Calculated properties

When an O atom (bonded to 1 Ga and 3 Zn; 3.00 Å from the defect) at an O vacancy (charge 0; the missing O was bonded to 1 In, 1 Ga and 1 Zn; nearest metals Ga at 1.5 Å, Zn at 1.7 Å, In at 2.1 Å, Ga at 2.8 Å and Ga at 3.3 Å) in amorphous InGaZnO4 of low density (5.53 g/cm³) is calculated with LAK on r2SCAN geometries (remark: such values missed their lab check; a learned potential made the glass), the quadrupole coupling C_Q of ¹⁷O is -2.08 MHz.